Computed values

At the r2SCAN (our DFT code, on a learned potential's structure, transmission mesh ang: 130) level, a Σ5 CSL boundary in Cu with a (310) boundary plane shows a resistance-area product of 0.151 fΩ m².

At the r2SCAN (our DFT code, on VASP's structure) level, the a-Ti0.50Si0.50/Si contact with Si-site B in the film (wide sample #4, site #1, neighbors 2 × Ti, 4 × Si) shows a segregation energy relative to the bulk of -1.08 eV and a ΔSBH for electrons of 0.004 eV.

At the the mean of r2SCAN and BEEF-vdW level, oxygen on +2.7%-strained Pt_ML/Ir(111) shows an adsorption energy E_ads of O at 1/4 monolayer of -0.84 eV, an adsorption energy of oxygen on increasing the coverage from 1/4 to 1/2 ML of -0.42 eV and an E(swapped) − E(unswapped) for the top two layers under oxygen of -0.030 eV per atom.

At the the mean of r2SCAN and BEEF-vdW level, O-covered Nb(110) prepared by dosing 100 L of O2 at 350 K (remark: a bulk oxide is more stable) shows a ΔE_ads for the last O atoms to adsorb of -3.55 eV and an integral adsorption energy per O atom of -4.30 eV.

At the PET-MAD (a learned potential, grain ang: 16, relaxed ang: 12) level, Mo Σ11(113) GB + C_i (site 1) + S_i (site 3) + Mo vacancy (loose site) shows a grain boundary segregation energy per defect of -0.81 eV and an excess volume per unit area of 1.00 Å.

According to HSE06+SOC, As for Ge in plane 3 (site 4, with 1 Ti, 1 Ge and 3 Si as neighbours) at a contact of amorphous Ti0.33(Si,Ge)0.67 on Si0.5Ge0.5, sample 4 has a segregation energy relative to the bulk of -0.43 eV and a ΔSBH for electrons of -0.369 eV.

At the r2SCAN (VASP) level, O-covered Mo(110) prepared by dosing 116 L of O2 at 400 K shows a ΔE_ads for the last O atoms to adsorb of -3.38 eV and an integral adsorption energy per O atom of -4.06 eV.

According to r2SCAN (VASP, free layers: 2, k points: 12, layers: 4, spin orbit: False), O* on +2%-strained Ir_ML/Os/Ir(111) has an adsorption energy E_ads of O at 1/4 monolayer of -1.67 eV and a ν_⊥(O) at 1/4 ML of 490 cm⁻¹.

According to r2SCAN (VASP), O-covered Rh(111) prepared by dosing 100 L of O2 at 300 K has a ΔE_ads for the last O atoms to adsorb of -1.55 eV and an integral adsorption energy per O atom of -1.99 eV.

According to r2SCAN meta-GGA, a Ru (11-21) GB with O segregated to interstice 1, C to the expanded substitutional site and S to the compressed substitutional site has an excess volume per unit area of 1.45 Å and a resistance-area product of 1.442 fΩ m².

At the r2SCAN (VASP, unrelaxed, k points: 4, spin orbit: False) level, silicon contacted by amorphous Pt0.50Si0.50 (sample 1) with Sb in place of Si at site 1 of plane 1 (4 neighboring Si atoms) shows a segregation energy relative to the bulk of -1.00 eV and a ΔSBH for electrons of -0.333 eV.

According to HSE06 hybrid DFT, the B diffusion hop via Se_O–Si⁴⁺–O in Si(111)/SiO2 interface model D (around site 27, ∠Si–O–Si = 148° and 131°) has a formation energy referenced to the atom in crystalline Si of 2.58 eV, a final-state energy relative to the initial state of the hop of -0.390 eV and a diffusion barrier of 0.0900 eV.